Simulation summary

crystal  symmetry  system  functional  root-mean-square displacement of the atoms from their lattice sites [Å]  largest principal strain against the perfect crystal at equal volume (in any cell, uncertain by up to 2 points) [%]  mean number of Mo neighbors of an interstitial
molybdenum  Im-3m  randomly placed interstitial C atoms, c = 6.0/100 per lattice site  GGA-PBEsol  0.16  0.9  6